Simulation summary

We ran DFT (r2SCAN) on paracelsian (barium aluminosilicate) and found that its average vibrational frequency of the barium atoms is 93 1/cm, its average vibrational frequency of the aluminum atoms is 491 1/cm, its average vibrational frequency of the silicon atoms is 600 1/cm and its average vibrational frequency of the oxygen atoms is 509 1/cm. When Cs2F6FeK [Fm-3m, no. 225] is calculated with r²SCAN+U, the average vibrational frequency of the cesium atoms is 62 1/cm, the average vibrational frequency of the potassium atoms is 158 1/cm, the average vibrational frequency of the iron atoms is 280 1/cm and the average vibrational frequency of the fluorine atoms is 241 1/cm. We ran r²SCAN+rVV10 on Ba2InSe5Tm [Cmc2_1, no. 36] and found that its average vibrational frequency of the barium atoms is 87 1/cm, its average vibrational frequency of the thulium atoms is 99 1/cm, its average vibrational frequency of the indium atoms is 123 1/cm and its average vibrational frequency of the selenium atoms is 132 1/cm. We ran r²SCAN+rVV10 on BaN [C2/m, no. 12] and found that its average vibrational frequency of the barium atoms is 93 1/cm and its average vibrational frequency of the nitrogen atoms is 354 1/cm. We ran r²SCAN+U on BiCrTeO6 [P-31c] and found that its average vibrational frequency of the bismuth atoms is 92 1/cm, its average vibrational frequency of the chromium atoms is 325 1/cm, its average vibrational frequency of the tellurium atoms is 254 1/cm and its average vibrational frequency of the oxygen atoms is 447 1/cm. We ran r²SCAN+U on Ba3Fe2NbO9 [P-3m1, no. 164] and found that its average vibrational frequency of the barium atoms is 118 1/cm, its average vibrational frequency of the iron atoms is 231 1/cm, its average vibrational frequency of the niobium atoms is 241 1/cm and its average vibrational frequency of the oxygen atoms is 351 1/cm. When sodium manganese silicate (Na2MnSiO4) [Pc, no. 7] is calculated with r²SCAN+U, the average vibrational frequency of the sodium atoms is 207 1/cm, the average vibrational frequency of the manganese atoms is 204 1/cm, the average vibrational frequency of the silicon atoms is 576 1/cm and the average vibrational frequency of the oxygen atoms is 463 1/cm. We ran DFT (r2SCAN) on AgO2Pt [P2/m, no. 10] and found that its average vibrational frequency of the silver atoms is 94 1/cm, its average vibrational frequency of the platinum atoms is 176 1/cm and its average vibrational frequency of the oxygen atoms is 501 1/cm. When Br6Mn15O20 [Fm-3m, no. 225] is calculated with r²SCAN+U, the average vibrational frequency of the manganese atoms is 268 1/cm, the average vibrational frequency of the oxygen atoms is 460 1/cm and the average vibrational frequency of the bromine atoms is 112 1/cm. We ran DFT (r2SCAN) on La2MnZnAs2O2 [P-4m2] and found that its average vibrational frequency of the lanthanum atoms is 132 1/cm, its average vibrational frequency of the manganese atoms is 169 1/cm, its average vibrational frequency of the zinc atoms is 136 1/cm, its average vibrational frequency of the arsenic atoms is 151 1/cm and its average vibrational frequency of the oxygen atoms is 365 1/cm. We ran r²SCAN+U on Ni2O14P4Si [C2/c, no. 15] and found that its average vibrational frequency of the nickel atoms is 205 1/cm, its average vibrational frequency of the silicon atoms is 616 1/cm, its average vibrational frequency of the phosphorus atoms is 649 1/cm and its average vibrational frequency of the oxygen atoms is 542 1/cm. When rhombohedral lanthanum nickel manganite is calculated with r²SCAN+U, the average vibrational frequency of the lanthanum atoms is 128 1/cm, the average vibrational frequency of the nickel atoms is 248 1/cm, the average vibrational frequency of the manganese atoms is 351 1/cm and the average vibrational frequency of the oxygen atoms is 398 1/cm. We ran DFT (r2SCAN) on xenotime thulium orthophosphate and found that its average vibrational frequency of the thulium atoms is 147 1/cm, its average vibrational frequency of the phosphorus atoms is 657 1/cm and its average vibrational frequency of the oxygen atoms is 525 1/cm. We ran DFT (r2SCAN) on Cl3La3O6W [P6_3/m, no. 176] and found that its average vibrational frequency of the lanthanum atoms is 126 1/cm, its average vibrational frequency of the tungsten atoms is 200 1/cm, its average vibrational frequency of the oxygen atoms is 439 1/cm and its average vibrational frequency of the chlorine atoms is 177 1/cm. We ran DFT (r2SCAN) on In3O7P [R3m, no. 160] and found that its average vibrational frequency of the indium atoms is 168 1/cm, its average vibrational frequency of the phosphorus atoms is 626 1/cm and its average vibrational frequency of the oxygen atoms is 471 1/cm. When BeSe2Zn [Pmn2_1, no. 31] is calculated with DFT (r2SCAN), the average vibrational frequency of the zinc atoms is 156 1/cm, the average vibrational frequency of the beryllium atoms is 435 1/cm and the average vibrational frequency of the selenium atoms is 166 1/cm.